When the (11-20) surface of Co3PtPd (space group R3m) (9.2 Å film) is calculated with DFT-r2SCAN, the magnetic moment per atom is 1.32 μB per atom.